DFT results

Crystal & Space group & System & Theory & Result \\
\hline
NbW2Mo & Imm2, no. 44 & (010) face, slab thickness = 4.5 Å & GGA-PBE & work function 4.48 eV \\
AgAl6 & C2/m, no. 12 & neutral vacant Al site (next to 3 Ag and 9 Al), aluminum-rich, 28 atoms/cell & PET-OMat-S (machine-learned potential) & formation enthalpy 0.31 eV \\